Crystal & System & Theory & Remark & Result \\
\hline
the reaction Ru(dmpd)* + O* → Ru(CH3C(CH2)CHC(CH2)CH2)* + OH* on Ru(10-15) & dmpd: 2,4-dimethylpentadienyl & harmonic transition-state theory on RPBE//rev-vdW-DF2 & - & 200 °C forward rate constant per site at unit coverages, log10(k/s⁻¹) -5.1; 300 °C forward rate constant per site at unit coverages, log10(k/s⁻¹) -2.0; 400 °C forward rate constant per site at unit coverages, log10(k/s⁻¹) 0.2; log10 of the reverse rate constant in s⁻¹ at 300 °C, per site at unit coverages -0.4 \\
the reaction SiCl4* → SiCl3* + Cl* on Si-terminated Mo3Si(110) & - & harmonic transition-state theory on r²SCAN+rVV10//rev-vdW-DF2 & the same calculation in rev-vdW-DF2 missed its lab check on barriers; DFT didn't follow the whole path & log10 of the forward rate coefficient in s⁻¹ at 200 °C 8.4; log10 of the forward rate coefficient in s⁻¹ at 300 °C 9.1; log10 of the forward rate coefficient in s⁻¹ at 400 °C 9.5; log10 of the reverse rate constant in s⁻¹ at 300 °C, per site at unit coverages 0.1; log10 of the fraction of gas-phase collisions with the surface that lead to reaction at 300 °C -2.9 \\
reaction Ta((CH3)3CN)(CH3NCH2)(N(CH3)2)2* → Ta((CH3)3CN)(N(CH3)2)2* + CH3NCH2* on N-terminated ε-TaN(10-11) & - & harmonic transition-state theory on rev-vdW-DF2 & this method missed its lab check on barriers & log10 of the forward rate coefficient in s⁻¹ at 200 °C 10.2; log10 of the forward rate coefficient in s⁻¹ at 300 °C 10.7; log10 of the forward rate coefficient in s⁻¹ at 400 °C 11.0; log10 of the reverse rate constant in s⁻¹ at 300 °C, per site at unit coverages -8.7 \\
reaction cyclo[CH(SiH)CHCHCHCH]* → (Cp)* + SiH* on Si-terminated ZrSi2(021) (axes c < a < b) & - & harmonic transition-state theory on rev-vdW-DF2 & this method missed its lab check on barriers & log10 of the forward rate coefficient in s⁻¹ at 200 °C 10.8; log10 of the forward rate coefficient in s⁻¹ at 300 °C 11.4; log10 of the forward rate coefficient in s⁻¹ at 400 °C 11.8; log10 of the reverse rate constant in s⁻¹ at 300 °C, per site at unit coverages 6.2 \\
the reaction ScCp2* → Sc(cyclo[CCHCHCHCH])(Cp)* + H* on Al/Sc-terminated Al3Sc(111) & - & harmonic transition-state theory on rev-vdW-DF2 & this method missed its lab check on barriers & log10 of the forward rate coefficient in s⁻¹ at 200 °C 5.8; log10 of the forward rate coefficient in s⁻¹ at 300 °C 7.0; log10 of the forward rate coefficient in s⁻¹ at 400 °C 7.9; log10 of the reverse rate constant in s⁻¹ at 300 °C, per site at unit coverages 2.5 \\
the reaction BHOC(CH3)(CHC(CH3)(O))* → acac* + BH* on Ir(211) & acac: acetylacetonate & harmonic transition-state theory on rev-vdW-DF2 & this method missed its lab check on barriers & log10 of the forward rate coefficient in s⁻¹ at 200 °C 4.3; log10 of the forward rate coefficient in s⁻¹ at 300 °C 5.8; log10 of the forward rate coefficient in s⁻¹ at 400 °C 6.8; log10 of the reverse rate constant in s⁻¹ at 300 °C, per site at unit coverages 1.6 \\
reaction Ti(NH2)Cl4* + H* → Ti(NH2)Cl3* + HCl* on the N/Ti-terminated TiN(100) surface & - & harmonic transition-state theory on rev-vdW-DF2 & this method missed its lab check on barriers; only an estimate, as no saddle converged; a reactant or product has no intact minimum & 200 °C forward rate constant per site at unit coverages, log10(k/s⁻¹) -3.0; 300 °C forward rate constant per site at unit coverages, log10(k/s⁻¹) -0.1; 400 °C forward rate constant per site at unit coverages, log10(k/s⁻¹) 2.0 \\
the reaction TiBr4* + H* → TiBr3* + HBr* on Si/Ti-terminated C54-TiSi2(131) (axes a < b < c) & - & harmonic transition-state theory on optB88-vdW//rev-vdW-DF2 & the same calculation in rev-vdW-DF2 missed its lab check on barriers; probably too high; only an estimate, as no saddle converged & 200 °C forward rate constant per site at unit coverages, log10(k/s⁻¹) 1.3; 300 °C forward rate constant per site at unit coverages, log10(k/s⁻¹) 3.7; 400 °C forward rate constant per site at unit coverages, log10(k/s⁻¹) 5.4; log10 of the reverse rate constant in s⁻¹ at 300 °C, per site at unit coverages 13.1 \\
dissociation of adsorbed CH2OH into adsorbed HCHO and H on Mo(110) & - & harmonic transition-state theory on r²SCAN+rVV10//rev-vdW-DF2 & the same calculation in rev-vdW-DF2 missed its lab check on barriers & log10 of the forward rate coefficient in s⁻¹ at 200 °C 7.2; log10 of the forward rate coefficient in s⁻¹ at 300 °C 8.2; log10 of the forward rate coefficient in s⁻¹ at 400 °C 8.9; log10 of the reverse rate constant in s⁻¹ at 300 °C, per site at unit coverages -4.2 \\
elementary step hfac* + NH3* → H(hfac)* + NH2* over Rh(111) & Hhfac: hexafluoroacetylacetone (enol), hfac: hexafluoroacetylacetonate & harmonic transition-state theory on optB88-vdW//rev-vdW-DF2 & the same calculation in rev-vdW-DF2 missed its lab check on barriers; a lower minimum lies just before the saddle & 200 °C forward rate constant per site at unit coverages, log10(k/s⁻¹) 4.1; 300 °C forward rate constant per site at unit coverages, log10(k/s⁻¹) 5.5; 400 °C forward rate constant per site at unit coverages, log10(k/s⁻¹) 6.5 \\
dissociation of adsorbed OOH into adsorbed O2 and H on W(110) & - & harmonic transition-state theory on RPBE//rev-vdW-DF2 & only an estimate, as no saddle converged & log10 of the forward rate coefficient in s⁻¹ at 200 °C 11.9; log10 of the forward rate coefficient in s⁻¹ at 300 °C 12.1; log10 of the forward rate coefficient in s⁻¹ at 400 °C 12.2 \\
SiCl2CH3* dissociation to SiClCH3* + Cl* on Si-terminated PtSi(011) (cell axes ordered b < a < c) & - & harmonic transition-state theory on RPBE//rev-vdW-DF2 & - & log10 of the forward rate coefficient in s⁻¹ at 200 °C 5.0; log10 of the forward rate coefficient in s⁻¹ at 300 °C 6.3; log10 of the forward rate coefficient in s⁻¹ at 400 °C 7.3; log10 of the reverse rate constant in s⁻¹ at 300 °C, per site at unit coverages 5.8 \\
Al(C2H5)I* → AlI* + C2H5* on Al-terminated θ-CuAl2(001) & - & harmonic transition-state theory on r²SCAN+rVV10//rev-vdW-DF2 & the same calculation in rev-vdW-DF2 missed its lab check on barriers & log10 of the forward rate coefficient in s⁻¹ at 200 °C 5.8; log10 of the forward rate coefficient in s⁻¹ at 300 °C 6.9; log10 of the forward rate coefficient in s⁻¹ at 400 °C 7.7; log10 of the reverse rate constant in s⁻¹ at 300 °C, per site at unit coverages 9.0 \\
dissociation of adsorbed CH3NH2 into adsorbed CH3NH and H on Co(0001) & - & harmonic transition-state theory on rev-vdW-DF2 & this method missed its lab check on barriers & log10 of the forward rate coefficient in s⁻¹ at 200 °C 3.0; log10 of the forward rate coefficient in s⁻¹ at 300 °C 4.7; log10 of the forward rate coefficient in s⁻¹ at 400 °C 6.0; log10 of the reverse rate constant in s⁻¹ at 300 °C, per site at unit coverages 3.4; log10 of the fraction of gas-phase collisions with the surface that lead to reaction at 300 °C -3.1 \\
SiCl2I(ads) → SiCl2(ads) + I(ads) on hexagonal MoSi2(10-11) (Si termination) & - & harmonic transition-state theory on r²SCAN+rVV10//rev-vdW-DF2 & the same calculation in rev-vdW-DF2 missed its lab check on barriers; the surface itself rearranges & log10 of the forward rate coefficient in s⁻¹ at 200 °C 11.4; log10 of the forward rate coefficient in s⁻¹ at 300 °C 11.6; log10 of the forward rate coefficient in s⁻¹ at 400 °C 11.8; log10 of the reverse rate constant in s⁻¹ at 300 °C, per site at unit coverages 4.1 \\
decomposition of adsorbed Mo(NH3)Cl5 to adsorbed MoCl5 and NH3 over the Mo/N-terminated (001) surface of β-Mo2N & - & harmonic transition-state theory on r²SCAN+rVV10//rev-vdW-DF2 & the same calculation in rev-vdW-DF2 missed its lab check on barriers; may include the slab's own magnetism; only an estimate, as no saddle converged & log10 of the forward rate coefficient in s⁻¹ at 200 °C 5.0; log10 of the forward rate coefficient in s⁻¹ at 300 °C 6.4; log10 of the forward rate coefficient in s⁻¹ at 400 °C 7.4 \\
dissociation of adsorbed NH3 into adsorbed NH2 and H on Pt(111) & - & harmonic transition-state theory on rev-vdW-DF2 & this method missed its lab check on barriers & log10 of the forward rate coefficient in s⁻¹ at 200 °C -0.3; log10 of the forward rate coefficient in s⁻¹ at 300 °C 2.0; log10 of the forward rate coefficient in s⁻¹ at 400 °C 3.5; log10 of the reverse rate constant in s⁻¹ at 300 °C, per site at unit coverages 6.7; log10 of the fraction of gas-phase collisions with the surface that lead to reaction at 300 °C -3.8 \\
elementary step AlH2I* + * → AlHI* + H* on Al3Ta(110) with Al termination & - & harmonic transition-state theory on rev-vdW-DF2 & this method missed its lab check on barriers & log10 of the forward rate coefficient in s⁻¹ at 200 °C 6.2; log10 of the forward rate coefficient in s⁻¹ at 300 °C 7.5; log10 of the forward rate coefficient in s⁻¹ at 400 °C 8.5; log10 of the fraction of gas-phase collisions with the surface that lead to reaction at 300 °C 0.0 \\
reaction Hf(HN(CH3)2)(NH2)* → Hf(NH2)* + HN(CH3)2* on Hf/N-terminated HfN(100) & - & harmonic transition-state theory on rev-vdW-DF2 & this method missed its lab check on barriers; the program warned about an electronic state; no saddle, as the path falls straight to the products & log10 of the forward rate coefficient in s⁻¹ at 200 °C 3.8; log10 of the forward rate coefficient in s⁻¹ at 300 °C 5.1; log10 of the forward rate coefficient in s⁻¹ at 400 °C 6.1; log10 of the reverse rate constant in s⁻¹ at 300 °C, per site at unit coverages 6.9 \\
CH2NC dissociation into CH2 and CN on the Si-terminated (011) surface of IrSi (lattice axes b < a < c) & - & harmonic transition-state theory on rev-vdW-DF2 & this method missed its lab check on barriers & log10 of the forward rate coefficient in s⁻¹ at 200 °C -1.7; log10 of the forward rate coefficient in s⁻¹ at 300 °C 1.2; log10 of the forward rate coefficient in s⁻¹ at 400 °C 3.2; log10 of the reverse rate constant in s⁻¹ at 300 °C, per site at unit coverages 2.6 \\
the reaction TiBr* + H* → Ti* + HBr* on Al-terminated γ-TiAl(110) & - & harmonic transition-state theory on r²SCAN+rVV10//rev-vdW-DF2 & the same calculation in rev-vdW-DF2 missed its lab check on barriers; the energy of spin polarization is rev-vdW-DF2's; only an estimate, as no saddle converged; the slab's lower magnetic state isn't used & 200 °C forward rate constant per site at unit coverages, log10(k/s⁻¹) -16.6; 300 °C forward rate constant per site at unit coverages, log10(k/s⁻¹) -11.4; 400 °C forward rate constant per site at unit coverages, log10(k/s⁻¹) -7.7; log10 of the reverse rate constant in s⁻¹ at 300 °C, per site at unit coverages 12.1 \\
WO2F2* → WO2F* + F* on the Si-terminated tetragonal WSi2(112) surface & - & harmonic transition-state theory on RPBE//rev-vdW-DF2 & the barrier may be too low, as DFT didn't follow the whole path & log10 of the forward rate coefficient in s⁻¹ at 200 °C 7.6; log10 of the forward rate coefficient in s⁻¹ at 300 °C 8.4; log10 of the forward rate coefficient in s⁻¹ at 400 °C 9.0; log10 of the reverse rate constant in s⁻¹ at 300 °C, per site at unit coverages 0.1; log10 of the fraction of gas-phase collisions with the surface that lead to reaction at 300 °C 0.0 \\
the reaction Me-amd* + H2O2* → HMe-amd* + OOH* on Cu(111) & HMe-amd: N,N'-dimethylacetamidine, Me-amd: N,N'-dimethylacetamidinate & harmonic transition-state theory on RPBE//rev-vdW-DF2 & a lower minimum lies just before the saddle & 200 °C forward rate constant per site at unit coverages, log10(k/s⁻¹) 7.7; 300 °C forward rate constant per site at unit coverages, log10(k/s⁻¹) 8.1; 400 °C forward rate constant per site at unit coverages, log10(k/s⁻¹) 8.4 \\
HCO* -> CH* + O* on δ-Ni2Si(100) with Ni termination, in the b < a < c setting & - & harmonic transition-state theory on rev-vdW-DF2 & this method missed its lab check on barriers & log10 of the forward rate coefficient in s⁻¹ at 200 °C 2.1; log10 of the forward rate coefficient in s⁻¹ at 300 °C 3.9; log10 of the forward rate coefficient in s⁻¹ at 400 °C 5.3; log10 of the reverse rate constant in s⁻¹ at 300 °C, per site at unit coverages 3.0 \\